Simulation summary

Crystal & Space group & Case & Functional & Remark & Result \\
\hline
tetragonal SrRhGa3 & I4mm, tetragonal & neutral missing gallium atom (V_{Ga}) (5-fold site), 25-atom host supercell & DFT (r2SCAN) & - & average outward breathing displacement of the defect's nearest neighbours 0.110 Å; maximum displacement of a host atom from its unrelaxed position 0.126 Å \\
orthorhombic SnPb2TeO4Br2 & Amm2, orthorhombic & - & hybrid DFT (HSE06) & - & volume 20.5 Å^3/atom \\
triclinic Na3Sr3La3O2F16 & P1, triclinic & dopants on nearby sites & HISS & - & computed largest spacing between adjacent energy levels near the Fermi level 7.039 eV; computed energy gap between occupied and unoccupied states 7.039 eV \\
AuI & C2/m & sheet, 4 layers & MS0 & - & VBM depth below vacuum 4.74 eV \\
cubic PtSbAs & P213, cubic & (001) surface plane, film thickness 6.2 Å & revTPSS & - & VBM depth below vacuum 4.85 eV \\
Hf2NiCu3Al2 & P3m1 & W substituting for Hf (14-fold site), 1 in 8 & r2SCAN+SOC & - & D(E) averaged from about 0.4 eV below to about 0.4 eV above EF 0.394 states/eV per atom \\
tetragonal Ti3TaCoAl5 & P4mm, tetragonal & (110) surface plane, film thickness 7.9 Å & EAM (force field) & - & γ_surf 1.19 J m⁻² \\
Th2S2SeH2 & - & Ce substituting for Th in a sheet, 25% Ce & hybrid DFT (HSE06) & - & vertical height h between the lowest and highest atoms 7.220 Å; mean distance between the dopant and its 3 nearest neighbours 2.277 Å; change in the in-plane area per atom -1.418 % \\
orthorhombic Ti2Pt3Ni3 & Pmmm, orthorhombic & neutral platinum on the titanium site (Pt_{Ti}), 32-atom host supercell & DFT (r2SCAN) & - & D(E) averaged from about 0.4 eV below to about 0.4 eV above EF 0.623 states/eV per atom \\
tetragonal Pd12CuSb3 & P4/mmm, tetragonal & neutral antimony on the palladium site (Sb_{Pd}) (site 4 of 5), 32-atom supercell, referenced to the pure elements & PET-MAD-S 1.6 (machine-learned potential) & - & defect formation energy -0.16 eV \\
La2IrGe & - & (100) film, ~11 Å thick, indexed on the ordered crystal's axes, outermost La replaced by Sc & DFT (r2SCAN) & - & electron work function 3.42 eV \\
CaAs & P-62m & (10-10) surface, 18.0 Å film & DFT-PBEsol & - & electron work function 3.11 eV \\
monoclinic MoVS3Se & Pm, monoclinic & - & HISS & - & D(E) averaged from about 0.4 eV below to about 0.4 eV above EF 0.274 states/eV per atom \\
cubic InAs & F-43m, cubic & neutral missing indium atom (V_{In}), 32-atom host supercell & DFT (LDA) & doubtful & net spin magnetic moment per cell 0.458 μB; largest atomic spin magnetic moment 0.031 μB \\
LuCuAs2 & P4/nmm & (100) surface, 5.7 Å film & vdW-DF & - & D(E) averaged from about 0.2 eV below to about 0.2 eV above EF 0.518 states/eV per atom \\
monoclinic K2AgAuS2 & C2/m, monoclinic & - & r2SCAN+D4 & - & ΔEf -0.85 eV per atom \\
CoNiGe & - & (10-10) film, ~11 Å thick, indexed on the ordered crystal's axes, outermost Co replaced by Ru & DFT-PBEsol & - & average nearest-neighbour interatomic distance 2.383 Å; vertical height h between the lowest and highest atoms 9.956 Å; dNN between a substituted site and the rest of the film 2.443 Å \\
tetragonal Ti5GaSb2 & I4/mcm, tetragonal & - & DFT-PBEsol & - & ΔEf -0.62 eV per atom \\
Au3Sb2 & Ibam & (010) surface, 22.7 Å film & DFT (r2SCAN) & - & average nearest-neighbour interatomic distance 2.754 Å; slab thickness between the outermost nuclei 20.39 Å; smallest interatomic separation 2.681 Å \\
rhombohedral Ti2PdCu2Zn2 & R-3m, rhombohedral & - & PBEsol+DMFT & - & largest screened d-shell local moment in the paramagnetic phase 0.451 μB; highest instantaneous on-site magnetic moment of the d electrons 1.755 μB \\
tetragonal Ag8P & I4/mmm, tetragonal & - & DFT-PBEsol & - & volume 16.5 Å^3/atom \\
imiterite (Ag2HgS2) & - & (010) surface plane, film thickness 11.8 Å & hybrid DFT (HSE06) & - & γ_surf 0.39 J m⁻² \\
tetragonal Cu2ZnSnSe4 & I-42m, tetragonal & arsenic replacing copper (As_{Cu}), sublattice concentration 1/10 & DFT (r2SCAN) & - & a 5.766 Å; c-axis length 11.47 Å; mean distance between the dopant and its 4 nearest neighbours 2.629 Å; volume change per atom 3.061 % \\
orthorhombic ordered ZnS0.125Se0.125Te0.75 & Pmm2, orthorhombic & neutral tellurium on the zinc site (Te_{Zn}) (next to 1 S and 3 Te), 32-atom supercell, referenced to the pure elements & DFT (LDA) & doubtful: it includes the strain energy of another functional's geometry & defect formation energy 2.50 eV \\